Boltzmann equation in PET-MAD (on a structure that the potential relaxed and DFT didn't) gives LiAsTeS [P21/m] (temperature: 300) a phonon MFP at 50% of cumulative κ<sub>L</sub> at 300 K from the Boltzmann transport equation with an MLIP of 15.2 nm.